Computed values

Te_{O} in monoclinic HfO2 (P2_1/c) (oxygen site having 3 hafnium neighbours, mean distance 2.08 Å, excess of spin-up over spin-down worth 1 μB at charge +1 and 0 μB at charge 0) was studied in DD-r²SCAN (remark: it has rearranged away from the named sites; one charge is never the lowest (negative U); the host also self-traps holes; such barriers missed their lab check, and real ones can be far lower), where its Marcus barrier for hole capture in charge state 0 equals 0.93 eV.